Computed values

Crystal & System & Theory & Remark & ¹⁷O quadrupolar coupling constant C_Q [MHz] & Asymmetry parameter η of the electric field gradient tensor \\
\hline
amorphous InGaZnO4 with a low mass density of 5.53 g cm⁻³ & O atom (bonded to 2 In and 1 Ga; 3.10 Å from the defect) at an O vacancy (charge 0; the missing O was bonded to 1 In, 1 Ga and 2 Zn; nearest metals Ga at 1.6 Å, Zn at 1.8 Å, In at 2.2 Å, Zn at 2.6 Å and Ga at 3.5 Å) & r2SCAN & such values missed their lab check; a learned potential made the glass & 5.10 & 0.34 \\